Simulation summary

Calculations on CdMg3O4 [P-4m2] with DFT-HSE06 yield a lowest optical phonon at the zone centre (negative if imaginary) of 94.55 cm⁻¹.
With DFT-HSE06, we obtain for the Hf-Ru-In compound HfRu2In [#123] a volume of 16.4 Å³/atom.